Calculated properties

Crystal & Symmetry & Case & Method & Remark & m$_{h}$* (harmonic average over directions) [mₑ] \\
\hline
Sc$_{2}$InAl$_{2}$N$_{5}$ & #139 & +2% uniaxial strain along [001] & r²SCAN & doubtful & 0.456 \\